First-principles data

| formula | system | theory | remark | core-level Ti 2p3/2 binding-energy shift (relative to the substrate's own line) [eV] |
|---|---|---|---|---|
| pristine TiN(100) | surface Ti atom (bonded to 5 N, and to Ga of the adsorbate; 0.1 Å below the adsorbate-free surface's top heavy atom) beside intact adsorbed GaCl3, surface coverage 0.86 nm⁻² | PBEsol ΔSCF on r2SCAN+rVV10 geometries | its lab check passed, but had no case like this; partly dissociated, with a bond stretched by over 18%; at best metastable, as a reacted form is lower | 0.09 |
| clean anatase-TiO₂(101) slab | surface Ti atom (bonded to 5 O, and to Cl of the adsorbate; 0.8 Å below the adsorbate-free surface's top heavy atom; one of 3 alike) beside intact adsorbed HfCl4, surface coverage 0.86 nm⁻² | PBEsol ΔSCF on r2SCAN+rVV10 geometries | its lab check passed, but had no case like this; less sure, as electrons probably drifted into a level that the hole pulls down; less sure for a transition metal in a compound | -0.03 |